DFT results

* AlH₃Cl + TaCl₄ → TaHCl₄ + AlH₂Cl reaction with all species adsorbed on Al-terminated Al₃Ta(110): rev-vdW-DF2 (remark: a lower path, on which other bonds change too, may exist) Al-H distance in the transition state (breaking bond) 2.56 Å, H-Ta distance in the transition state (forming bond) 2.74 Å, magnitude of the transition state's imaginary frequency (rigid slab) 375 cm-1, net Bader charge on the adsorbate in the transition state -2.79 e, zero-point correction to the forward barrier -0.02 eV
* reaction AlH(N(CH3)2)2* → Al(N(CH3)2)2* + H* on Al/Ni-terminated NiAl(110): rev-vdW-DF2 Al-H distance in the transition state (breaking bond) 2.52 Å, magnitude of the transition state's imaginary frequency (rigid slab) 545 cm-1, net Bader charge on the adsorbate in the transition state 0.01 e, zero-point correction to the forward barrier -0.10 eV
* the reaction AlHCl* → AlCl* + H* on Al-terminated Al3Ti(110): rev-vdW-DF2 Al-H distance in the transition state (breaking bond) 2.50 Å, magnitude of the transition state's imaginary frequency (rigid slab) 357 cm-1, net Bader charge on the adsorbate in the transition state -0.97 e, zero-point correction to the forward barrier -0.06 eV
* formation of Al(N(CH₃)₂)* and H* from AlH(N(CH₃)₂)* on the Al₃Sc(111) surface terminated by Al and Sc atoms: rev-vdW-DF2 Al-H distance in the transition state (breaking bond) 2.43 Å, magnitude of the transition state's imaginary frequency (rigid slab) 323 cm-1, net Bader charge on the adsorbate in the transition state -0.84 e, zero-point correction to the forward barrier -0.05 eV
* reaction AlH(iPr-amd)* → Al(iPr-amd)* + H* on Al-terminated θ-CuAl2(001), iPr-amd: N,N'-diisopropylacetamidinate: rev-vdW-DF2 Al-H distance in the transition state (breaking bond) 2.81 Å, magnitude of the transition state's imaginary frequency (rigid slab) 26 cm-1, zero-point correction to the forward barrier 0.00 eV